DFT results

Calculations on neutral antisite Mg on the Pd sublattice (Mg(Pd)) (site 1 of 3) in rhombohedral Sn2Pd3Mg2 (space group R3m) (28-site supercell, all Δμ = 0 relative to the elemental phases) with DFT-r2SCAN (remark: doubtful) yield a defect formation energy of 2.0 eV.
With r2SCAN+rVV10, we obtain for a neutral Ge vacancy defect (Vac(Ge)) in tetragonal GaMgSrGe2 (space group I-4m2) (25-site supercell, all Δμ = 0 relative to the elemental phases) a defect formation energy of 0.3 eV.
With DFT-HSE06, we obtain for neutral antisite Sb on the In sublattice (Sb(In)) (site 2 of 3) in monoclinic In6As5Sb (space group C2) (36-site supercell, all Δμ = 0 relative to the elemental phases) (remark: doubtful: it includes the strain energy of another functional's geometry) a defect formation energy of 1.9 eV.
Calculations on a neutral P vacancy defect (Vac(P)) (site 1 of 2) in monoclinic Ga6N3P2As (space group Pm) (24-site supercell, all Δμ = 0 relative to the elemental phases) with PET-OMAD-S (machine-learned potential) yield a defect formation energy of 2.0 eV.
With DFT-HSE06, we obtain for a neutral Ga vacancy (site 4 of 7) in Ga7N2P2As3 (space group P1) (28-atom cell, from the pure elements) (remark: doubtful: it includes the strain energy of another functional's geometry) a defect formation energy of 3.4 eV.
Calculations on neutral antisite P on the As sublattice (P(As)) (site 1 of 2) in rhombohedral Y8As4PSe3 (space group R-3m) (32-site supercell, all Δμ = 0 relative to the elemental phases) with DFT (LDA) (remark: doubtful: it includes the strain energy of another functional's geometry) yield a defect formation energy of 0.0 eV.
Calculations on neutral antisite As on the P sublattice (As(P)) in rhombohedral Ga3InPAs3 (space group R3m) (32-site supercell, all Δμ = 0 relative to the elemental phases) with DFT-r2SCAN yield a defect formation energy of 0.0 eV.
Calculations on a neutral Zr vacancy in Zr2PtGe2 (space group P4/mbm) (30-atom cell, from the pure elements) with PET-OMAD-S (machine-learned potential) yield a defect formation energy of 2.1 eV.
Calculations on a neutral Cu interstitial (Cu(i)) in trigonal AlInCaF6 (space group P312) (27-site supercell, all Δμ = 0 relative to the elemental phases) with DFT-r2SCAN yield a defect formation energy of 2.8 eV.
With PET-OMAD-S (machine-learned potential), we obtain for a neutral La vacancy defect (Vac(La)) in orthorhombic RuLa2N3 (space group Immm) (30-site supercell, all Δμ = 0 relative to the elemental phases) a defect formation energy of 6.0 eV.
Calculations on a neutral Cd interstitial (Cd(i)) in monoclinic HgCd7S7Se (space group Cm) (32-site supercell, all Δμ = 0 relative to the elemental phases) with DFT-PBEsol yield a defect formation energy of 1.0 eV.
With MACE-MPA-0+D3(BJ) (machine-learned potential), we obtain for a neutral S interstitial in Cd5HgS3Se3 (space group Cm) (36-atom cell, from the pure elements) a defect formation energy of 1.1 eV.